{"formula": "baddeleyite-type HfO2", "case": "substitutional silicon impurity at the hafnium site complexed with an oxygen monovacancy, charge -1, spin 1/2, on the O site with 3 Hf at a mean 2.08 Å, about C1 symmetry", "xc": "r2SCAN on HSE06 geometries", "total spin population on the Hf atoms [electrons]": 0.22, "total spin population on the O atoms [electrons]": 0.27, "total spin population on the Si atoms [electrons]": 0.51}